Simulation summary

Task: estimate the DFT-r2SCAN result for orthorhombic BaIr2Al3 (space group Cmcm).
Answer: states at the Fermi level per eV per atom of its element (Ba 5d) 0.54, states at the Fermi level per eV per atom of its element (Ir 5d) 0.43 and states at the Fermi level per eV per atom of its element (Al 3p) 0.30

Q: What does DFT-r2SCAN give for SrPd9Pt3 (space group C2/m)?
A: The states at the Fermi level per eV per atom of its element (Sr 4d) is 0.13, the states at the Fermi level per eV per atom of its element (Pd 4d) is 1.12 and the states at the Fermi level per eV per atom of its element (Pt 5d) is 1.32.

Q: What does DFT-r2SCAN give for cubic TiVMoRh (space group F-43m)?
A: The states at the Fermi level per eV per atom of its element (Ti 3d) is 0.27, the states at the Fermi level per eV per atom of its element (V 3d) is 0.63, the states at the Fermi level per eV per atom of its element (Mo 4d) is 0.19 and the states at the Fermi level per eV per atom of its element (Rh 4d) is 0.27.

Q: What does DFT-r2SCAN give for V6CrFe (space group C2/m)?
A: The states at the Fermi level per eV per atom of its element (V 3d) is 0.72, the states at the Fermi level per eV per atom of its element (Cr 3d) is 0.56 and the states at the Fermi level per eV per atom of its element (Fe 3d) is 0.41.

Task: estimate the DFT-r2SCAN result for monoclinic Ca2Pd3Si2 (space group C2/m).
Answer: states at the Fermi level per eV per atom of its element (Ca 3d) 0.17, states at the Fermi level per eV per atom of its element (Pd 4d) 0.16 and states at the Fermi level per eV per atom of its element (Si 3p) 0.37

Q: What does DFT-r2SCAN give for trigonal CoAuSb2 (space group P-3m1)?
A: The states at the Fermi level per eV per atom of its element (Co 3d) is 0.87, the states at the Fermi level per eV per atom of its element (Au 5d) is 0.13, the states at the Fermi level per eV per atom of its element (Sb 5s) is 0.073 and the states at the Fermi level per eV per atom of its element (Sb 5p) is 0.37.

Task: estimate the DFT-r2SCAN result for Ta4W3Mo (space group Pmmm).
Answer: states at the Fermi level per eV per atom of its element (Ta 5d) 0.51, states at the Fermi level per eV per atom of its element (W 5d) 0.82 and states at the Fermi level per eV per atom of its element (Mo 4d) 0.77

Q: What does DFT-r2SCAN give for monoclinic La2CuGeN (space group P21/m)?
A: The states at the Fermi level per eV per atom of its element (La 5d) is 0.55, the states at the Fermi level per eV per atom of its element (La 4f) is 0.040, the states at the Fermi level per eV per atom of its element (Cu 3d) is 0.094, the states at the Fermi level per eV per atom of its element (Ge 4s) is 0.006, the states at the Fermi level per eV per atom of its element (Ge 4p) is 0.27 and the states at the Fermi level per eV per atom of its element (N 2p) is 0.059.